{"formula": "Ni2PdHf3", "sg": "P4/mmm, no. 123", "xc": "DFT (PBEsol)", "remark": "without LO-TO splitting", "top zone-centre optical mode [cm^-1]": 150}
{"formula": "zinc zirconate (ZnZrO3)", "sg": "R3c, no. 161", "xc": "DFT (PBEsol)", "elastic stiffness c33 [GPa]": 229.1, "elastic stiffness c44 [GPa]": 68.66, "polycrystalline Poisson's ratio ν (Hill average)": 0.325, "polycrystalline P-wave velocity [km s⁻¹]": 6.734, "transverse wave speed c_T in a polycrystalline solid [km s⁻¹]": 3.430, "elastic Debye temperature θ_D [K]": 505.4}
{"formula": "CdCr2VO6", "sg": "R3", "case": "+3% uniaxial strain along [11-20]", "xc": "DFT (r2SCAN)", "maximum atom-resolved spin moment [μB]": 2.576, "σ (uniaxial, tension positive) [GPa]": 5.277}
{"formula": "CoV2", "sg": "I4/mcm, no. 140", "xc": "HSE12+SOC", "density of states within about 0.2 eV of the Fermi energy [states/eV per atom]": 0.609}
{"formula": "Bi2MgO4", "sg": "C2/m, no. 12", "xc": "SevenNet-l3i5 (machine-learned potential)", "atomic volume [Å3/atom]": 15}
{"formula": "Mo3NbC4", "sg": "Fmm2, no. 42", "xc": "DFT (r2SCAN)", "density of states within about 0.2 eV of the Fermi energy [states/eV per atom]": 0.353}
{"formula": "GaInB2As4", "sg": "P1, no. 1", "xc": "MACE-MPA-0 (machine-learned potential)", "enthalpy of formation [eV/atom]": 0.1}
{"formula": "Ta2PbK2O7", "sg": "I4/mmm, no. 139", "xc": "DFT (PBEsol)", "enthalpy of formation [eV/atom]": -2.5}
{"formula": "FePd2Zn", "sg": "I4/mmm", "case": "spins parallel", "xc": "DFT (PBEsol)", "magnetic moment per atom [μB per atom]": 0.9}
{"formula": "Co5Mn", "sg": "Cmmm, no. 65", "xc": "PET-OMat-S (machine-learned potential)", "enthalpy of formation [eV/atom]": 0.0}
{"formula": "GaIr2B2", "sg": "I4/mmm, no. 139", "xc": "DFT (r2SCAN)", "calculated bandgap [eV]": 0.0}
{"formula": "Cs2KVCl6", "sg": "Fm-3m", "xc": "PBEsol+SOC", "remark": "doubtful: the average over energy may be far from the value at the Fermi level itself, and can even change the other way", "density of states within about 0.2 eV of the Fermi energy [states/eV per atom]": 0.780}
{"formula": "MoWY2Si2C", "sg": "Cm, no. 8", "xc": "DFT (LDA)", "density of states within about 0.2 eV of the Fermi energy [states/eV per atom]": 0.276}
{"formula": "AgCuPt2Mn4", "sg": "C222, no. 21", "case": "biaxially strained by +3% in the (001) plane", "xc": "hybrid DFT (HSE06)", "remark": "doubtful: the result may have an error that comes from the set-up or the analysis", "magnetic moment per atom [μB per atom]": 0.0}
{"formula": "ZrHf2SiO8", "sg": "Cmm2, no. 35", "case": "cell parameters taken from Hf2TiSiO8", "xc": "DFT (r2SCAN)", "calculated smallest direct gap [eV]": 3.286}
{"formula": "Pt6CrV", "sg": "P4/mmm, no. 123", "case": "biaxially strained by +1.5% in the (001) plane", "xc": "PBEsol+DMFT", "largest screened d-shell local moment in the paramagnetic phase [μB]": 3.964, "largest equal-time local magnetic moment of any d shell [μB]": 4.112}
{"formula": "Pd2CuSn", "sg": "P4/mmm", "xc": "optB88-vdW", "density of states within about 0.2 eV of the Fermi energy [states/eV per atom]": 0.443, "mean magnitude of the group velocity on the Fermi surface [10⁵ m/s]": 6.379}
{"formula": "diniobium carbide (Nb2C)", "sg": "P-3m1, no. 164", "xc": "SevenNet-l3i5 (machine-learned potential)", "lowest ω_opt(Γ) (< 0 if imaginary) [cm^-1]": 162.6}
{"formula": "La3IrNi2Pb3", "sg": "P-62m", "case": "-2.25% biaxial strain in the (0001) plane", "xc": "hybrid DFT (HSE06)", "calculated bandgap [eV]": 0.0}
{"formula": "ZnCr3", "sg": "Cmmm, no. 65", "case": "cell parameters taken from Cr3Cu", "xc": "hybrid DFT (HSE06)", "calculated bandgap [eV]": 0.0}
{"formula": "PbH2S2", "sg": "P-3m1, no. 164", "xc": "rVV10", "elastic stiffness c33 [GPa]": 20.91, "elastic stiffness c44 [GPa]": 10.03, "polycrystalline Poisson's ratio ν (Hill average)": 0.344}
{"formula": "GaAu2LaO4", "sg": "C2/m, no. 12", "xc": "hybrid DFT (HSE06)", "calculated smallest direct gap [eV]": 2.188}
{"formula": "Zn3HgMgS5", "sg": "Imm2, no. 44", "xc": "hybrid DFT (HSE06)", "atomic volume [Å3/atom]": 22}
{"formula": "PbLi2I4", "sg": "Imma, no. 74", "xc": "DFT (r2SCAN)", "bulk modulus B_0 [GPa]": 20}